Calculated properties

Co at the Mo(110)/β-Si3N4(0001) coincidence interface, one solute atom per 1.05 nm², matched at 15:2 surface cells, rotated by 19.5°, Si3N4 strained by 3.6% and 1.5%
functional: r²SCAN
remark: this method missed its lab check; an idealized interface, with no sites tried inside the Si3N4
free-surface minus interface segregation energy per solute atom (Rice-Wang, negative = embrittling), with the solute on the Mo fracture surface: 0.73 eV
change in ideal work of separation per area, solute remaining on the Mo surface: 0.11 J m⁻²

amorphous Ga-Zn oxide (Ga:Zn = 1:2), H atom (neighbours Zn at 1.65 Å (which has 3 O), Zn at 1.66 Å (4 O), Ga at 2.18 Å (3 O); nearest O at 2.54 and 2.58 Å) at an O vacancy holding one H (charge -1; as H on metal; the missing O was bonded to 2 Ga and 1 Zn; nearest metals Ga at 1.6 Å, Ga at 1.7 Å, Zn at 2.1 Å, Zn at 2.6 Å and Zn at 3.5 Å)
functional: r²SCAN
remark: such values missed their lab check, which had only other elements; a learned potential made the glass; metals trap two of the electrons, and in HSE06 such forms are almost never as stable as charge +1
²H quadrupole coupling constant C_Q: -0.051 MHz
electric field gradient asymmetry parameter: 0.76